compound; case; functional; remark; In 1s XPS binding energy shift (initial-state approximation) referenced to the mean of all In sites in the defect-free film [eV]; initial-state In 1s core-level binding energy shift relative to the same atom in the defect-free structure [eV]
amorphous oxide with a metal composition of In:Ga:Zn = 2:3:1; "In atom (bonded to 5 O and 1 H; to 7 O without the defect; 1.92 Å from the defect) at an O vacancy holding one H (charge +1; as H on metal; the missing O was bonded to 2 In and 2 Ga; nearest metals In at 2.1 Å, Ga at 2.2 Å, Ga at 2.4 Å, In at 2.5 Å and Zn at 2.9 Å)"; r²SCAN; "not checked against measurements; a learned potential made the glass; without the cell's charged background, about 0.2 eV higher per unit of positive charge; with the core hole its sign may differ"; 0.35; 0.45
amorphous In-Zn mixed oxide with a molar In-to-Zn ratio of 1:2; "In atom (bonded to 6 O; to 7 O without the defect; 2.45 Å from the defect) at interstitial H (charge +1; as a hydroxyl; nearest metals Zn at 2.3 Å, Zn at 2.4 Å, In at 2.5 Å, Zn at 2.5 Å and Zn at 2.6 Å)"; r²SCAN; "not checked against measurements; a learned potential made the glass; without the cell's charged background, about 0.2 eV higher per unit of positive charge; with the core hole its sign may differ"; 0.44; 0.19
amorphous InGaZnO4; "In atom (bonded to 5 O; 3.63 Å from the defect) at interstitial H (charge +1; as a hydroxyl; nearest metals In at 2.5 Å, Zn at 2.5 Å, Zn at 2.5 Å, Ga at 2.8 Å and Zn at 3.1 Å)"; r²SCAN; "not checked against measurements; a learned potential made the glass; without the cell's charged background, about 0.2 eV higher per unit of positive charge; with the core hole its sign may differ"; 0.35; 0.09
amorphous In-Zn mixed oxide with a molar In-to-Zn ratio of 5:1; "In atom (neighbours O at 2.14, 2.15, 2.20, 2.33 and 2.41 Å; H at 1.77 Å; nearest metal Zn at 3.06 Å; 1.77 Å from the defect) at interstitial H (charge -1; as H on metal; nearest metals In at 1.8 Å, In at 1.9 Å, In at 3.0 Å, In at 3.5 Å and Zn at 3.6 Å)"; r²SCAN; "not checked against measurements; a learned potential made the glass; usually not the lowest form at this charge; without the cell's charged background, about 0.2 eV higher per unit of positive charge; with the core hole its sign may differ"; 0.36; -0.17
amorphous In-Zn oxide (In:Zn = 2:1); "In atom (bonded to 5 O; 3.59 Å from the defect) at interstitial H (charge -1; as a hydroxyl; nearest metals Zn at 2.4 Å, In at 2.5 Å, Zn at 2.6 Å, In at 2.8 Å and In at 3.1 Å)"; r²SCAN; "not checked against measurements; a learned potential made the glass; metals trap two of the electrons, and in HSE06 such forms are almost never as stable as charge +1; includes a lasting rearrangement of the glass; without the cell's charged background, about 0.2 eV higher per unit of positive charge; with the core hole its sign may differ"; -0.21; -0.22
amorphous oxide with a metal composition of In:Ga:Zn = 2:1:2; "In atom (bonded to 6 O; to 5 O without the defect; 3.71 Å from the defect) at an O vacancy (charge +2; the missing O was bonded to 3 In; nearest metals In at 2.3 Å, In at 2.4 Å, In at 2.5 Å, Zn at 3.2 Å and In at 3.4 Å)"; r²SCAN; "not checked against measurements; a learned potential made the glass; includes a lasting rearrangement of the glass; without the cell's charged background, about 0.2 eV higher per unit of positive charge; with the core hole its sign may differ"; 0.04; 0.01